Relaxed structures from a DFT study of the gas-phase protolysis SiH2FN(CH3)2 + HF → SiHF2N(CH3)2 + H2

They can include metastable forms and fragments. Learned potentials proposed many of the starting structures.

A free molecule (2 C, 1 F, 8 H, 1 N and 1 Si atoms, singlet), relaxed in ωB97X-D3(BJ):
13
pbc="F F F"
C 1.097 -0.077 0.995
H 1.712 0.835 0.881
H 0.666 -0.071 2.007
H 1.769 -0.95 0.918
N 0.045 -0.151 -0.003
C 0.531 -0.198 -1.371
H 1.186 -1.075 -1.522
H -0.311 -0.281 -2.074
H 1.11 0.707 -1.636
Si -1.574 0.191 0.367
H -1.858 -0.289 1.738
H -2.436 -0.405 -0.679
F -1.937 1.763 0.378

A free molecule (2 C, 2 F, 7 H, 1 N and 1 Si atoms, singlet), relaxed in ωB97X-D3(BJ):
13
pbc="F F F"
C -1.364 0.563 0.25
H -1.276 1.391 0.977
H -1.994 -0.219 0.701
H -1.891 0.946 -0.643
N -0.067 0.022 -0.115
C 0.831 0.975 -0.746
H 1.056 1.828 -0.08
H 1.78 0.488 -1.015
H 0.382 1.374 -1.673
Si 0.455 -1.476 0.45
H -0.683 -2.382 0.668
F 1.493 -2.093 -0.593
F 1.279 -1.417 1.82

The reactants' complex (2 C, 2 F, 9 H, 1 N and 1 Si atoms, singlet), relaxed in ωB97X-D3(BJ):
15
pbc="F F F"
C 1.352 0.362 0.531
H 1.758 1.252 0.018
H 1.254 0.587 1.603
H 2.073 -0.465 0.422
N 0.05 -0.035 -0.018
C 0.113 -0.355 -1.449
H 0.8 -1.201 -1.615
H -0.882 -0.65 -1.812
H 0.466 0.505 -2.046
Si -1.353 0.785 0.563
H -1.281 0.826 2.036
H -2.542 0.096 0.023
F -1.412 2.307 0.048
F -0.236 -2.452 1.032
H -0.162 -1.563 0.666
